According to r²SCAN+rVV10, the reaction PH3(g) → PH2* + H* (dissociative adsorption) at neighbouring atoms of two dimers in one row (bare Si and bare Si) on otherwise H-covered Si(001)-2×1 (2.36 nm² cell) (remark: not checked against measurements) has a ΔE$_{ads}$ before reaction (negative if bound) of -0.97 eV and an energy of the product relative to the separated reactants of -2.58 eV.